First-principles data

At the HSE06 hybrid DFT level, a-Al2O3/a-InGa3Zn2O8 interface with a nearby oxygen vacancy (a-Al2O3 side, 3.0 Å from interface 1, site with 3 Al nearest neighbors) (remark: one site in one model; a metastable level; this method missed its lab check; includes rebonding) shows a vertical level above valence band of amorphous InGa3Zn2O8 (charge 0 to +1) of 0.87 eV, a relaxation energy after the vertical transition (charge 0 to +1) of 1.83 eV and a mass-weighted displacement ΔQ between the charge states (+1/0) of 5.1 amu^½ Å.